DFT results

HSE06, with the vacuum from r²SCAN+rVV10 predicts that the (0001) surface of LiBiO2 (P-3m1) has an ionization energy (HSE06) of 6.74 eV and a HSE06 electron affinity of 4.59 eV.